Computed values

compound, space group, case, observed, theory, result
orthorhombic Ti2NbCo3, "Imma, no. 74", -, -, r2SCAN meta-GGA, mean atomic volume 13.8 Å³/atom
CrVO4-type InVO4, -, -, InVO4 (phase not stated): density = 4.61 g/cm³ (crystalline phase), r2SCAN meta-GGA, ρ 4.69 g/cm3; decomposition energy (negative if stable) -44 meV atom⁻¹; E_coh 5.35 eV per atom
Cu2CdGeTe3Se, Cm, -, -, HSE06 hybrid DFT, heat of formation -0.33 eV per atom
strontium hexaaluminate (SrAl12O19), -, -, "band gap = 7.6 eV (magnetoplumbite, approximate)", HSE06 hybrid DFT, calculated bandgap energy 6.57 eV
tetragonal MgSnP2, "I-42d, no. 122", carriers: holes, -, "PBEsol, with HSE06's band energies", "hole mobility μ_h along the most favorable axis, calculated with full matrix elements 170 cm²/Vs; μ_p in the basal plane of a uniaxial (tetragonal, trigonal or hexagonal) crystal 130 cm²/Vs; μ_p ∥ c (uniaxial crystal) 170 cm²/Vs; hole mobility weighted by the density-of-states effective mass to the power 3/2 75 cm²/Vs; hole transport relaxation time τ_h 52 fs; magnitude of the thermoelectric power α for hole doping of 10¹⁸ cm⁻³ within that model 420 uV/K"
tetragonal W2Si, "I4/mcm, no. 140", -, -, "r2SCAN, from the Fermi surface", average plasma frequency 5.51 eV
HgHfS2, R-3m, -, -, r2SCAN+D4, ρ 7.35 g/cm3
chalcopyrite ZnSiAs2, -, -, -, HSE06 with spin-orbit coupling, DOS effective mass of electrons in the n region 0.68 m_0; calculated minimum direct gap minus fundamental gap 0.00 eV
hexagonal ScGaO3, "P6_3cm, no. 185", -, -, r2SCAN+rVV10, "max. k_t² 0.6 %; piezoelectric charge coefficient d_33 along the direction of its maximum 2.12 pC/N; highest longitudinal piezoelectric stress constant 0.52 C/m²; maximum effective transverse piezoelectric coefficient e31,f 0.26 C/m²; largest g_33 over all crystal orientations 15.8 mV m/N; highest thin-film figure of merit for energy harvesting (e31,f²/ε) 0.5 GPa"
triclinic Mn5Fe4O12, "P-1, no. 2", -, -, r2SCAN+U, heat of formation -1.90 eV per atom
YHfNi, Cmcm, -, -, r2SCAN+rVV10, net magnetic moment μ 0.00 μB/atom
rhombohedral Sc3Hf5N8, "R-3m, no. 166", -, -, r2SCAN meta-GGA, ρ 10.30 g/cm3; decomposition energy (negative if stable) 1 meV atom⁻¹; E_coh 7.20 eV per atom; electronic density of states at the Fermi level N(E_F) 0.23 per eV per atom
hexagonal Na2AuSn3, "P6_3/mmc, no. 194", -, -, "r2SCAN, with independent particles", 193 nm k value of the film 1.76; refractive index n of the film at 193 nm 0.68; absorber thickness for OD = 3 at λ = 193 nm 66 nm
pseudobrookite-type FeTi2O5, -, -, -, r2SCAN+U, heat of formation -2.86 eV per atom
rhombohedral CdAlSbSe, "R3m, no. 160", -, -, r2SCAN meta-GGA, "phonon thermal conductivity κ_ph in the direction where it is highest, from the Boltzmann equation with r2SCAN at 300 K 9.24 W m⁻¹ K⁻¹"
trigonal Ba3FeTa2O9, "P-3m1, no. 164", (0001) face, -, r2SCAN meta-GGA, ionisation energy 2.17 eV
monoclinic Cu2InAlSe2S2, "C2, no. 5", -, -, r2SCAN meta-GGA, net magnetic moment μ 0.00 μB/atom
cubic Tm4NiHg, "F-43m, no. 216", "gap: HSE06, wavelength: 365, period: 40, width: 12, height: 150", -, "Meep, on r2SCAN", extinction ratio of the wire grid at 365 nm 25.1 dB; wire-grid transmittance T at λ = 365 nm 78 %
monoclinic Mg2ZnTe3, "Cc, no. 9", (13-3) face, -, r2SCAN meta-GGA, surface energy σ 0.36 J/m2
cubic Cd3BeTe4, "P-43m, no. 215", -, -, r2SCAN meta-GGA, "phonon thermal conductivity κ_ph in the direction where it is highest, from the Boltzmann equation with r2SCAN at 300 K 4.69 W m⁻¹ K⁻¹"
TlFeMo2O8, Pnma, -, -, r2SCAN+U, modulus of rigidity 21 GPa; elastic modulus (E) 51 GPa
rhombohedral ZnAlPSe, "R3m, no. 160", -, -, HSE06 hybrid DFT, hole Fermi surface complexity factor (HSE06) 1.2; smallest eigenvalue of the HSE06 hole effective mass tensor 0.61 m_0; maximum effective mass of holes over all directions with the HSE06 hybrid functional 0.98 m_0; minimum same-k energy spacing between the topmost valence band and the next near the valence band maximum in HSE06 0.04 eV; assured hole Fermi surface complexity factor (HSE06) 1.2; assured DOS mass m_d* for holes from HSE06 0.78 m_0
tetragonal MgGeAs2, "I-42d, no. 122", (102) face, -, r2SCAN meta-GGA, surface energy σ 0.69 J/m2
tetragonal Mg2HgCdTe4, "I-42m, no. 121", -, -, r2SCAN meta-GGA, clamped-ion permittivity ε_∞ computed with the r2SCAN functional 6.87